YCo$_{2}$Al$_{2}$C in P4/mmm, #123 / r2SCAN / computed band gap: 0.00 eV
Rh$_{2}$Pd$_{2}$Be$_{3}$Al in P4/mmm, #123 / r2SCAN / energy of formation: -0.71 eV/atom
RuAsP in Pmn21 / r2SCAN+rVV10 / lowest optical vibration at Γ: 142 cm⁻¹ / highest vibration at Γ, with the longitudinal shift: 470 cm⁻¹
NaNi2As2 in I4/mmm / r2SCAN / energy of formation: -0.40 eV/atom